First-principles data

MACE-MPA-0 (machine-learned potential) gives Ag<sub>2</sub>HgSiSSe<sub>3</sub> in Cm, No. 8 a frequency of the lowest Γ-point optical mode (negative values denote imaginary frequencies) of 24.98 1/cm.